{"compound": "reaction NiO(Cp)* → Ni(Cp)* + O* on Ni(111)", "method": "rev-vdW-DF2", "Ni-O distance in the transition state (breaking bond) [Å]": 2.37, "magnitude of the transition state's imaginary frequency (rigid slab) [cm-1]": 85, "net Bader charge on the adsorbate in the transition state [e]": -0.59, "zero-point correction to the forward barrier [eV]": 0.07}
{"compound": "reaction Ni(CH3N(CH3)CHCH(CH3)O)(dmap)* → Ni(dmap)* + CH3N(CH3)CHCH(CH3)O* on Si-terminated NiSi2(111)", "system": "dmap: 1-dimethylamino-2-propoxide", "method": "rev-vdW-DF2", "remark": "an earlier saddle may be higher", "Ni-O distance in the transition state (breaking bond) [Å]": 2.59, "magnitude of the transition state's imaginary frequency (rigid slab) [cm-1]": 39, "net Bader charge on the adsorbate in the transition state [e]": -1.93, "zero-point correction to the forward barrier [eV]": -0.05}